Calculated properties

* InGaZnO4 in the amorphous state, Zn atom (neighbours O at 1.89, 1.94, 1.95 and 1.99 Å; nearest metal Zn at 2.90 Å; 2.52 Å from the defect) at interstitial H (charge +1; as a hydroxyl; nearest metals In at 2.4 Å, Zn at 2.5 Å, Zn at 2.6 Å, In at 2.6 Å and Ga at 2.7 Å): LAK ΔSCF on r2SCAN geometries (remark: not checked against measurements; a learned potential made the glass; without the cell's charged background, about 0.2 eV higher per unit of positive charge) Zn 2p core-level shift (CLS) from the mean Zn binding energy in the pristine film 0.28 eV